We ran LDA + Kubo-Greenwood on PBEsol geometries on In randomly substituted for Mo in Mo (Im3̄m, No. 229) (mean over directions with stationary atoms, 12.0 defects for every 100 sites of the host lattice) and found that its residual resistivity ρ0 is 87.8 μΩ·cm and its specific residual resistivity of the defects ρ0/c is 7.3 μΩ cm per % of sites.

We ran RPBE//rev-vdW-DF2 on the reaction Co(iPr-dad)2(g) + Si2H6(g) → CoSi2(s) + 2 iPr-dad(g) + 3 H2(g) (iPr-dad: 1,4-diisopropyl-1,4-diazabutadiene) (remark: this method missed its lab check, putting depositions too far uphill) and found that its reaction energy (electronic) is -1.80 eV, its ΔrG at 200 °C, pi = 1 bar for every gas is -3.80 eV, its ΔrG at 300 °C, pi = 1 bar for every gas is -4.18 eV and its ΔrG at 400 °C, pi = 1 bar for every gas is -4.56 eV.

When the breaking of the silicon–silicon bond in SiH₃-SiH₃ (a molecular model of silicon) by the OH⁻ ion in water (1 extra explicit H2O, etchant concentration 1 mol/L, stepwise via adduct) is calculated with r2SCAN-D4/SMD//B3LYP-D4 (remark: this method missed its lab check; with so few waters the separated reactants lie too high, so the etchant seems too reactive), the Gibbs energy ΔG of the post-reactive complex relative to the reactants at infinite separation (25 °C) is -84.0 kJ/mol.

We ran RPBE on rescaled r2SCAN geometries on a freestanding (100) thin film (t = 1.1 nm) of Al₂Au (Fm3̄m, No. 225) (7 atomic layers, Al-terminated on both sides, T = 300 K, transport along [011]) (remark: not checked against measurements) and found that its conductance per unit width in the ballistic limit is 10.7 G₀/nm, its Sharvin conductance per unit area is 0.743 ×10¹⁵ S/m², its ballistic G/A as a fraction of the bulk value is 1.06 and its σ/σ_bulk (same constant τ) is 0.909.

When a surface Hf atom (bonded to 5 O, and to 3 F of the adsorbate; 1.1 Å below the adsorbate-free surface's top heavy atom) beside intact adsorbed WF6 on HfO₂(001) (monoclinic, clean surface) (0.95 nm⁻² coverage) is calculated with HSE06 ΔSCF on r2SCAN+rVV10 geometries (remark: its lab check passed, but had no case like this; the surface is metastable, as it has a lower form; its calibration, in a metal, may not carry over; at best metastable, as a reacted form is lower; a bond of the surface opens; less sure for a transition metal in a compound), the Hf 4f7/2 binding energy (referenced to the vacuum level of the adsorbate-free surface, calibrated to one measured line) is 22.73 eV.

When a freestanding NW (wire axis ∥ [110], D = 0.97 nm) of HfAl₃ (I4/mmm, No. 139) (tI8 D0₂₂ lattice, 24 atoms per period along the axis, as Al₁₈Hf₆) is calculated with PBEsol on rescaled r2SCAN geometries (remark: this method missed its lab check on elements' work functions), the work function Φ is 4.04 eV.

When interstitial O in amorphous InGaZnO₄ (cooling rate of 3 × 10¹² K/s) (at a site where it rests at charge 0 as a peroxide ion, with O bonded to In at 2.19 Å, In at 2.22 Å, Zn at 2.26 Å, and O bonded to Ga at 2.10 Å, Zn at 2.11 Å) is calculated with DFT-r2SCAN (remark: a learned potential made the glass; not checked against measurements, and a related check on crystals missed; one site in one model), the transition level (-2/0) above Ev is 0.63 eV.

We ran HSE06 ΔSCF on r2SCAN geometries on the N_C–Al_Si center in 4H-SiC (4H polytype, charge 0, on the Si site with 4 C at 1.88 to 1.89 Å and the C site with 4 Si at 1.88 to 1.90 Å, atom: Al with 3 C at 1.96 to 1.97 Å and 1 N at 2.00 Å, part of the defect) (remark: such values missed their lab check, which had only other elements) and found that its Al 2p core-level binding energy shift relative to substitutional Al on the Si site in charge state -1 is 1.09 eV.

When an ordered monolayer of the thiol C18H38S (R-SH → RS* + H*, R = octadecyl, H* on a surface anion) on bare α-Al2O3(0001) is calculated with rev-vdW-DF2 (remark: this kind of calculation missed its lab check), the optimal packing density among 2.56, 3.41 and 5.11 (lowest energy per molecule) is 3.41 molecules/nm².

We ran r2SCAN+rVV10 on one He atom in MgSiO₃ (amorphous) (solute at rest in its lowest-energy site in one amorphous cell, centred 2.37 Å from the nearest atom of the solute-free host, minimum solute–host separation r(He–O) = 2.48 Å) (remark: a learned potential made the glass) and found that its ω_harm of the guest (highest mode, fixed host) is 350 cm⁻¹, its ω_harm of the guest (2nd highest mode, fixed host) is 160 cm⁻¹ and its harmonic vibrational frequency of the guest's 3rd highest mode with the glass atoms frozen is 120 cm⁻¹.

When the attack of H₂F₃⁻ in water that splits the Si–O bond of the anionic borosilicate glass model cluster [Si(OH)₃–OB(OH)₃]⁻ (3 additional explicit water molecules, 1 M etchant, associative mechanism) is calculated with PBE0-D3(BJ)/SMD//B3LYP-D4 (remark: this method missed its lab check; continuum solvation is poor at so high a charge), the maximum Gibbs energy rise from the reactants or any minimum to a later transition state at 25 °C is 53.3 kJ/mol and the base-10 logarithm of the per-bond Eyring rate in s⁻¹ at 25 °C and an etchant concentration of 1 mol L⁻¹ is 3.5.

We ran PBE0-D3(BJ)/SMD//B3LYP-D4 on the aqueous cleavage of the Zr-O bond of ZrF3-OSi(OH)3 (a cluster model of a silicate of Zr) by HF (3 further explicit waters, etchant at 1 mol/L, a path on which the metal first binds the new group) (remark: this method missed its lab check; includes the metal's uptake of water; the metal may hold too few waters; forms with a further bridge, which can be much lower, were left out) and found that its Gibbs energy ΔG of the post-reactive complex relative to the reactants at infinite separation (25 °C) is -73.6 kJ/mol.